Computed values

When CaYPd5Ge2 (calcium yttrium palladium germanide) [P4/mmm] is calculated with r2SCAN+SOC, the density of states within about 0.4 eV of the Fermi level is 0.462 states/eV per atom.